First-principles data

RuAl2(101) surface in I4/mmm, tetragonal, film thickness 5.9 Å
functional: DFT-PBEsol
work function: 4.36 eV

SrIn8(100) surface in I4/mmm, tetragonal, film thickness 19.6 Å
functional: DFT (LDA)
remark: doubtful: the cells may differ in a second way, such as a distortion that only some of them made, so their differences needn't come from the stated change
work function: 3.92 eV

YNbSi(100) surface in I4/mmm, tetragonal, film thickness 7.9 Å
functional: DFT (LDA)
work function: 3.72 eV

MnAu6Ag2(100) surface in C2/m, monoclinic, film thickness 8.6 Å
functional: DFT-HSE06
work function: 4.57 eV

Sc4Rh2Ga(0001) surface in R-3m, rhombohedral, film thickness 14.5 Å
functional: HISS
work function: 2.74 eV

HfNi3Ge2(10-10) surface in P63/mmc, hexagonal, film thickness 7.0 Å
functional: GAM
work function: 4.43 eV

Ru3Ir2NiAl2 in P4/mmm, (110) surface, 7.7 Å film
functional: DFT-r2SCAN
work function: 5.05 eV

Sc3CoAl3Sn2(10-10) surface in P-62m, hexagonal, film thickness 18.0 Å
functional: DFT-HSE06
work function: 3.97 eV

half-Heusler ScNiBi(110) surface, film thickness 6.5 Å
functional: DFT-r2SCAN
work function: 3.87 eV

Ba2SnBi2 in P4/mbm, (100) surface, 16.8 Å film
functional: r2SCAN+SOC
work function: 2.87 eV

AuAsTe, (010) film, film thickness ~8 Å, plane indexed on the ordered lattice, Sb replacing the outermost As atoms
functional: DFT-PBEsol
work function: 4.53 eV

Y3AsS2 in P-3m1, (10-10) surface, 13.6 Å film
functional: r2SCAN+rVV10
work function: 3.44 eV

BaIn4Ge2(001) surface in P42/mnm, tetragonal, film thickness 6.7 Å
functional: DFT-r2SCAN
work function: 3.87 eV

TiPtAu(110) surface in I4mm, tetragonal, film thickness 11.8 Å
functional: r2SCAN+SOC
work function: 4.82 eV

YbSn3, (111) film, about 11 Å thick, with Pb for the outermost Sn
functional: DFT-PBEsol
work function: 3.69 eV

Zr4TaN4(001) surface in I4/m, tetragonal, film thickness 9.2 Å
functional: DFT-HSE06
work function: 2.93 eV